Calculated properties

Calculations on Hf2NbFe in P4/mmm with DFT (r2SCAN) yield a V/N of 17.9 Å^3/atom.
Calculations on Ca2CrAsO6 in P21/m with r2SCAN+U yield a C46 of 0.0 GPa.
With r2SCAN+U shifted to the HSE06 gap, we obtain for K3O4U in P2/c, no. 13 a photon energy at which the direct absorption coefficient reaches 1 μm⁻¹ of 4.80 eV, a calculated E_onset − Eg of 1.09 eV, a photon energy at which the direct absorption coefficient reaches 10 μm⁻¹ of 5.39 eV, a direct optical absorption coefficient α at λ = 589 nm of 0.00 per μm and an ideal solar cell efficiency for a 0.5 μm thick absorber with direct absorption only of 0.0 %.
With DFT (r2SCAN), we obtain for InIr2Nb2Sb in I-42d, no. 122 a Bader volume averaged over Nb sites of 15.2 Å³, a Bader volume averaged over Ir sites of 24.2 Å³, a Bader volume averaged over In sites of 19.0 Å³ and a Bader volume averaged over Sb sites of 21.4 Å³.